First-principles data

tetragonal iron diindium tetraselenide (space group I-42m, no. 121), substitutional lithium on the iron site, substitution level 1/5 | PET-OMat-S (machine-learned potential) | substitution energy: -1.9 eV
Ta2WAl (space group P4/mmm), Ge substituting for Al, 1 in 8 | r2SCAN+SOC | density of states within about 0.4 eV of the Fermi energy: 0.503 states/eV per atom
cubic Bi1 La1 Ni1(110) (space group F-43m, no. 216), d_slab = 4.7 Å | BLYP | surface energy γ: 0.5 J/m2
orthorhombic Al1 B1 In1 P3(100) (space group Pmn21, no. 31), d_slab = 11.1 Å | r2SCAN+SOC | electron affinity χ: 4.2 eV
monoclinic Ag2 Ge1 Hg1 S1 Se3(010) (space group Cm, no. 8), d_slab = 4.1 Å | PBEsol | electron affinity χ: 4.0 eV
Zn2SnSiN4 (space group Pmn21), Bi substituting for Si, 1 in 4 | PBEsol | net spin magnetic moment per cell: 0.926 Bohr magnetons | largest on-site spin moment: 0.156 Bohr magnetons
CrPt5 (space group P4/mmm) | PET-OMat-S (machine-learned potential) | elastic stiffness c44: 81.17 GPa | isotropic Poisson ratio (VRH): 0.345 | longitudinal wave speed cL in a polycrystal: 4.102 km/s | shear sound speed (polycrystalline): 1.995 km/s | ΘD (elastic): 271.0 K
KBO2 (space group R-3c) | HSE06 | calculated widest DOS gap near the Fermi level EF: 5.835 eV | calculated electronic gap between occupied and empty levels: 5.835 eV